| crystal | symmetry | functional | energy of mixing from Nb2AlMo and Nb2TaMo in the Fm-3m structure [meV/atom] |
|---|---|---|---|
| Nb₄TaAlMo₂ | P4/mmm | PET-OMat-S (machine-learned potential) | -30.30 |